First-principles data

crystal  space group  case  functional  remark  ⁶⁷Zn isotropic hyperfine interaction A$_{iso}$ [MHz]  ⁶⁷Zn anisotropic hyperfine constant b (A∥ = a + 2b) [MHz]
wurtzite ZnO  P6$_{3}$mc  $\mathrm{V_{Zn}}$-$\mathrm{V_{O}}$ pair, charge +2, spin 1, about Cs symmetry, nucleus: Zn with 4 O at 1.90 to 2.00 Å, 4.69 Å from the atom with the most spin  r2SCAN on HSE06 geometries  the isotropic part lacks core polarization  -5.16  0.75
ZnGaInO$_{4}$  P2/m  $\mathrm{N_{O}}$-$\mathrm{F_{O}}$ pair, Ga and Zn ordered in rows, charge +1, spin 1/2, on the O site with 2 Ga and 2 Zn at a mean 2.03 Å and the O site with 3 In and 1 Zn at a mean 2.12 Å, about Cs symmetry, nucleus: Zn with 4 O at 1.94 to 2.02 Å, 2.57 Å from the atom with the most spin  DD-PBE0 on HSE06 geometries  the isotropic part lacks core polarization  -14.6  1.92